Rb3KAg2Sb2 (Pm), Sr substituting for K, 1 in 4 by optB88-vdW (remark: doubtful: it includes the strain energy of another functional's geometry) -> substitutional energy 0.2 eV
Ba2AgCu(010) surface (P2_1/m, monoclinic), 4.6 Å thick by DFT-LDA (remark: doubtful: it includes the strain energy of another functional's geometry) -> γ_surf 0.8 J m⁻²
Sc2Pt4ZnSi3 (P-4m2, tetragonal), neutral Pt interstitial, 30-site supercell, all Δμ = 0 relative to the elemental phases by DFT-LDA (remark: doubtful: it includes the strain energy of another functional's geometry) -> E_form -0.2 eV
HfCo6Ga5(010) surface (Cmmm, orthorhombic), 18.3 Å thick by HSE (remark: doubtful: it includes the strain energy of another functional's geometry) -> γ_surf 0.7 J m⁻²
V8Ga4B3C (R3m, rhombohedral) by SevenNet-l3i5 (machine-learned potential) -> cell volume per atom 12 Å³ per atom
ordered Sn0.5Si3.5Ge3C (Imm2, orthorhombic), neutral O interstitial, 32-site supercell, all Δμ = 0 relative to the elemental phases by GGA-PBEsol -> E_form -3.2 eV
nickel polonide (P6_3/mmc, hexagonal), Mn at the Ni position, substituted fraction x = 1/16 by r²SCAN -> electronic density of states near the Fermi level (within about 0.4 eV) 0.612 states/eV per atom, spin polarisation of the electronic states near the Fermi level -1.51 %, total spin magnetic moment of the cell 4.128 Bohr magnetons, highest spin moment of any atom 4.072 Bohr magnetons
Ba2IrPdIn4 (Amm2, orthorhombic) by PET-OMat-S (machine-learned potential) -> formation enthalpy -0.5 eV per atom